Calculated properties

crystal	case	method	remark	ΔG(separated reactants → reactant complex) at 25 °C [kJ mol⁻¹]	G(adduct intermediate) − G(separated reactants) at 25 °C [kJ mol⁻¹]	Gibbs free energy of the product complex relative to the separated reactants at 25 °C [kJ mol⁻¹]
aqueous cleavage of the Si-O bond of Si(CH3)(OH)2-OSiH3 (a cluster model of a low-k organosilicate) by water (helped by H2PO4⁻)	3 extra explicit H2O, [etchant] = 1 M, associative pathway	LC-ωPBE-D3(BJ)/SMD//B3LYP-D4	this method missed its lab check	13.6	78.5	22.5